Computed values

- BiInS3 (R3m), on the lattice of BiInSe3: r2SCAN+D3(BJ) electron effective mass m* 0.29 m_0
- AsInO3 (No. 62): GGA-PBEsol electron effective mass m* 0.68 m_0
- titanium dichloride (No. 42), (010)-plane biaxial strain: +0.5%: HSE06+D3 (remark: doubtful) electron effective mass m* 1.03 m_0
- Cs2UO2Cl4 (C2/m), +2.25% biaxial strain in the (001) plane, other dimensions held: LDA+U (remark: doubtful) electron effective mass m* 8.64 m_0
- Mg4ZnSeTe4 (Cm): r²SCAN electron effective mass m* 0.19 m_0
- β-NaC2N3, keeping the AgC2N3 lattice: r²SCAN electron effective mass m* 1.38 m_0
- PbAg2C2O6 (No. 147): LDA electron effective mass m* 1.31 m_0
- cadmium mercury zinc sulfide (CdHgZn2S4) (No. 121): GGA-PBEsol electron effective mass m* 0.11 m_0
- K2SrPbSi2O7 (No. 143): WC electron effective mass m* 3.78 m_0
- germanium disulfide (No. 122): GGA-PBEsol electron effective mass m* 0.82 m_0
- C28H24N2O4S4 (P-1), at 0.5 GPa: rVV10 (remark: doubtful: the cell isn't fully relaxed) electron effective mass m* 1.98 m_0
- HgAl4As4Se (No. 160): mBEEF electron effective mass m* 0.14 m_0
- lanthanum gold oxide (LaAuO3) (No. 40): GGA-PBEsol (remark: doubtful) electron effective mass m* 2.75 m_0
- TiSSe4O12 (No. 2): r²SCAN (remark: doubtful) electron effective mass m* 1.23 m_0
- InScAl2N4 (I-4m2): HSE electron effective mass m* 0.48 m_0
- Ge2H6O2S (No. 63), -2.25% axial strain along [010] at fixed cross-section: TPSS electron effective mass m* 0.81 m_0